DFT results

Within HISS, Ti4CrN5 (110) (I4/mmm) (8.4 Å film) (remark: not the ground state) is found to have a magnetic moment per atom of 0.3 μB per atom.
Within hybrid DFT (HSE06), MnFeGe (010) (Pmmn) (5.7 Å film) is found to have a magnetic moment per atom of 2.4 μB per atom.
Within DFT (PBEsol), the (110) surface of DyCd (Pm-3m) (13.1 Å film) is found to have a magnetic moment per atom of 2.4 μB per atom.
Within MS-PBEl, IrNi5 (Amm2) is found to have a magnetic moment per atom of 0.7 μB per atom.
Within r²SCAN+D3(BJ)-ATM, Ba2LaRuS5O (I4mm) (remark: not the ground state) is found to have a magnetic moment per atom of 0.3 μB per atom.
Within r²SCAN+rVV10, an isolated sheet of MnSeF (P3m1) (4 layers) is found to have a magnetic moment per atom of 1.3 μB per atom.
RuNi (11-20) (P3m1) (5.2 Å film) was studied in DFT (r2SCAN), where its magnetic moment per atom equals 0.7 μB per atom.
Within DFT (r2SCAN), FeCoAl2 (110) (Fm-3m) (4.0 Å film) is found to have a magnetic moment per atom of 1.0 μB per atom.